Calculated properties

With r2SCAN with HSE06 band edges, we obtain for Zn on Ge's site in alpha-quartz GeO2 [P3121] (remark: a further charge may be stable) a highest stable charge of 0.00 e and a lowest stable charge of -2 e.

Calculations on a tungsten interstitial in c-BN with HSE06 (remark: a lower state may be missing; this method missed its lab check) yield a highest stable charge of 3 e and a lowest stable charge of -2 e.

Calculations on a substitutional carbon impurity at the hafnium site in ordered Hf0.5Zr0.5O2 [#2] (ordered alloy) with r2SCAN with HSE06 band edges (remark: a further charge may be stable) yield a highest stable charge of 0.00 e and a lowest stable charge of -2 e.

Calculations on an arsenic interstitial in molybdenite (MoS2) [#194] with HSE06 (remark: a lower state may be missing; a charge may not be stable; a further charge may be stable; this method missed its lab check) yield a highest stable charge of 3 e.